r²SCAN predicts that palladium trifluoride [R-3c, No. 167] (+3.6% biaxial strain in the (10-10) plane) has a mass per unit volume of 5.026 g/cm3, a mean nearest-neighbour distance of 2.012 Å, a d_min(Pd–first shell) of 2.011 Å, a distance from Pd to its farthest first-shell neighbor of 2.031 Å and an out-of-plane strain ε⊥ for the (10-10) orientation of -3.647 %.